Calculated properties

| Compound | Symmetry | Method | Energy separation between the two highest valence bands [eV] |
|---|---|---|---|
| CuSmSrSe$_{3}$ | Cmcm, #63 | r2SCAN+rVV10 | 0.00 |
| K2RuONI5 | Pnma | r2SCAN+rVV10 | 0.00 |
| V$_{2}$LuK$_{3}$O$_{8}$ | P2$_{1}$/m, #11 | r2SCAN | 0.00 |
| NbCuBi$_{2}$O$_{6}$ | P2$_{1}$/c, #14 | r2SCAN | 0.00 |
| SnIn$_{2}$ZnP$_{4}$ | I-42m, #121 | r2SCAN | 0.00 |
| CoErH$_{6}$ | R-3m, #166 | r2SCAN | 0.00 |
| PbAlCl5 | C2/c | r2SCAN+rVV10 | 0.77 |
| RbHgAuS2 | P2/c | r2SCAN+rVV10 | 0.55 |
| KNaPdH4 | I-4m2 | r2SCAN | 0.49 |
| GaTlF$_{4}$ | C2/c, #15 | r2SCAN | 0.05 |
| cubic RhLiO$_{2}$ | - | r2SCAN | 0.00 |
| C$_{12}$H$_{22}$N$_{6}$O$_{10}$ | P-1, #2 | r2SCAN+rVV10 | 0.00 |